Calculated properties

tetragonal (P42/nmc) HfO2 with Sc on 3.12% of the cation sites and H on 1.56% of the anion sites, stress-free, one quasi-random Hf31ScO63H cell / HSE06 on r²SCAN+rVV10 geometries (remark: not checked against measurements) / highest filled level relative to the polar Pca21 phase's (aligned at the anions): 0.11 eV / lowest empty level relative to the polar Pca21 phase's (aligned at the anions): 0.19 eV